* Ba₃MgGe₂ (Ibam), (010) surface, thickness t = 7.7 Å: r²SCAN E_vac − E_VBM 1.79 eV